First-principles data

Calculations on SrCaCu2Cl8 [I422] with HSE06 yield a largest local spin magnetic moment μ_spin of 0.626 μ_B.
Calculations on rhombohedral AlCr₃ZnMnSe₈ [R3m, no. 160] with HSE06 yield a largest local spin magnetic moment μ_spin of 4.451 μ_B and an E_mix (ref. Mn₂Cr₃AlSe₈ and Zn₂Cr₃AlSe₈, both R3̄m) of 1.407 meV per atom.
Calculations on cubic Sn₄Cu₃CaO₁₂ [Im3̄, no. 204] with LDA (remark: doubtful: the run may have ended in a false, metastable or unconverged electronic or spin state) yield a largest local spin magnetic moment μ_spin of 0.000 μ_B.
Calculations on gillardite (H₆Cu₃NiO₆Cl₂) with HSE06 yield a largest local spin magnetic moment μ_spin of 1.730 μ_B.